Simulation summary

formula, space group, case, theory, remark, result
InB₃As₄, P-4m2, -, DFT (LDA), -, formation enthalpy 0.14 eV per atom
AlTe, R3m, at 2 GPa, r2SCAN+D3(BJ), -, calculated minimum vertical band gap 2.304 eV
AgSn₂, P6₃/mmc, on the lattice of AgIn2, DFT-PBEsol, -, mean NN distance 2.870 Å; average distance from the Sn site to its 12 nearest neighbors 3.182 Å
Ti₃RuCN₃, P4mm, -, DFT-PBEsol, without LO-TO splitting, ω_max(Γ) 722 cm⁻¹
Zr₃S₄Te₂, P-3m1, -, DFT (LDA), -, lowest zone-center optical phonon frequency (negative if imaginary) 22.25 cm⁻¹
CsNaMg₂P₂, P4mm, -, DFT-r2SCAN, -, unit-cell parameter a 4.376 Å; cell length c 8.544 Å; mass per unit volume 2.704 g/cm^3; mean NN distance 2.862 Å; average nearest-neighbor distance around P (CN = 4) 2.615 Å
LaCo₂B₂, I4/mmm, "-3% biaxial strain in the (001) plane, other dimensions held", DFT-r2SCAN, without LO-TO splitting, ω_max(Γ) 652 cm⁻¹
V₃Mn₆Zn₂Cd, Cmmm, -, PBEsol+DMFT, -, calculated bandgap 0.00 eV
Ti₄ZnCoN₂, Amm2, -, SevenNet-l3i5 (machine-learned potential), -, mean atomic volume 12.1 Å3/atom
AlBP₂, R3m, at 6 GPa, mBEEF, -, mean atomic volume 15.1 Å3/atom
Cd2Zn4S5Se, R3m, -, DFT-PBEsol, -, electron effective mass m* 0.13 m_e
Li₂TeBr₆, P-31m, -, r2SCAN+D3(BJ), -, hole effective mass (harmonic mean over directions) 1.758 m_e; maximum zone-centre phonon frequency ω_max of the modelled cell 273.9 cm⁻¹